{"compound": "SnSi5C6", "space_group": "P3m1", "system": "P on the C site (PC) (site 6 of 6), x_P = 5.56%", "method": "WC", "remark": "doubtful", "total spin moment ms of the cell [μB]": 0.250, "maximum atom-resolved spin moment [μB]": 0.031}
{"compound": "elemental silicon", "space_group": "C2/m", "system": "neutral monovacancy (VSi) (site 4 of 4), 48 atoms/cell", "method": "HSE06 hybrid DFT", "remark": "doubtful", "total spin moment ms of the cell [μB]": 0.020}